Computed values

With HSE06+D3(BJ), we obtain for C4H5BrN2O (P-1) (at 1 GPa) a calculated lowest direct bandgap of 4.952 eV. Calculations on SiGe3N4O2 (P1, no. 1) (biaxial ε∥ = +4.5%, (001) plane) with GW (G0W0@HSE06) yield a calculated lowest direct bandgap of 5.317 eV. With r2SCANh, we obtain for AuAgRb8Br6 (Immm, no. 71) a calculated lowest direct bandgap of 2.997 eV. With GW (G0W0@r2SCAN), we obtain for diantimony tritelluride (P-3m1, no. 164) (under uniaxial strain of +3% in the [1-100] direction, other dimensions fixed) a calculated lowest direct bandgap of 0.590 eV.